Calculated properties

Zr15SnNb4C8N12 in Cm, #8 / HSE06 / density of electronic states g(E) within roughly 0.4 eV on either side of the Fermi level 0.221 states/eV per atom
distrontium copper trioxide (Sr2CuO3) in Immm, #71, Sb_Cu, 1/5 substitution / r2SCAN (remark: doubtful: the average over energy may be far from the value at the Fermi level itself, and can even change the other way) / density of electronic states g(E) within roughly 0.4 eV on either side of the Fermi level 0.142 states/eV per atom